Simulation summary

Calculations on SrAg₂S₂ (I4₁/amd) (+1% uniaxial strain along [110]) with HSE yield a mean transverse strain of -0.283 %. Calculations on α-bismuth(III) telluride (-1.2% uniaxial strain along [1-100]) with r2SCAN+D3(BJ) yield a mean transverse strain of 0.408 %. Calculations on MgSe (magnesium selenide) (R3m) (+3% uniaxial strain along [1-100]) with r²SCAN yield a mean transverse strain of -1.010 %. With r²SCAN, we obtain for PbTa2O6 (P4/mmm) (+0.75% uniaxial strain along [001]) a mean transverse strain of -0.191 %. Calculations on SrSbBiO₆ (P312) (+3% uniaxial strain along [11-20]) with r²SCAN yield a mean transverse strain of -1.091 %. With r²SCAN, we obtain for PdAu₂Sn₄ (R3̄m) (+1% uniaxial strain along [0001]) a mean transverse strain of -0.351 %. With r²SCAN, we obtain for beta-tellurium trioxide (-0.8% uniaxial strain along [0001]) a mean transverse strain of 0.344 %. Calculations on VRu₂Zn (P4/mmm) (-1% uniaxial strain along [110]) with r²SCAN yield a mean transverse strain of 0.340 %. With r²SCAN, we obtain for ordered In₀.₅Al₀.₅P₀.₅As₀.₅ (P3m1) (-1.5% uniaxial strain along [1-100]) a mean transverse strain of 0.386 %. Calculations on Na₂Bi₂O₂SSe (P4mm) (-1.5% uniaxial strain along [001]) with r²SCAN yield a mean transverse strain of 0.344 %. With r²SCAN, we obtain for CaSn2 (P-3m1) (+1.5% uniaxial strain along [11-20]) a mean transverse strain of -0.568 %. With r²SCAN, we obtain for ordered Cs₀.₅Rb₀.₅K₂TeH (I4/mmm) (-3% uniaxial strain along [110]) a mean transverse strain of 0.666 %.